Calculated properties

formula	symmetry	case	functional	remark	result
tetragonal Ru2Rh4In5Ga	I4mm, no. 107	+2% uniaxial strain along [110]	SCAN+rVV10	-	DOS within ~0.4 eV of E_F 0.384 states/eV per atom
Sr4NiPtCu2P4	Imm2	+1% biaxial strain in the (001) plane	r2SCAN	doubtful	DOS within ~0.4 eV of E_F 0.295 states/eV per atom
V2Pt3Pd	Pmm2	-	LDA	-	DOS within ~0.4 eV of E_F 0.763 states/eV per atom
monoclinic IrInO4	P2_1/c, no. 14	-	PBEsol	-	DOS within ~0.4 eV of E_F 0.529 states/eV per atom
monoclinic HfZrSeTe3	Cm, no. 8	-	HSE06+D3(BJ)	-	DOS within ~0.4 eV of E_F 0.143 states/eV per atom
triclinic TaWS4	P1, no. 1	-	rVV10	-	DOS within ~0.4 eV of E_F 0.470 states/eV per atom
tetragonal W4AlC	I422, no. 97	-	rev-vdW-DF2	-	DOS within ~0.4 eV of E_F 0.608 states/eV per atom
monoclinic Ta2NbC2N	Cm, no. 8	-	HISS	-	DOS within ~0.4 eV of E_F 0.460 states/eV per atom; formation energy referenced to the Amm2 phases of Ta2NbN3 and Ta2NbC3 -9.204 meV/atom